crystal	space group	case	functional	calculated band-gap energy [eV]
orthorhombic Pt₆Ag₂Zn	Fmmm	(001) in-plane biaxial strain of +3.6%, no out-of-plane cell relaxation	HISS	0.0
rhombohedral ordered Ge₀.₈₁₂₅Si₀.₁₈₇₅	R3m	-	GFN1-xTB (tight binding)	0.0